DFT results

Compound & Theory & Shortest N–Pt bond length between adsorbate and surface [Å] & Intra-adsorbate C–N bond length [Å] & Intramolecular N–N bond length of the adsorbed species [Å] \\
\hline
(CH₃)₂NNH₂_ads on platinum (111) & rev-vdW-DF2 & 2.16 & 1.45 & 1.42 \\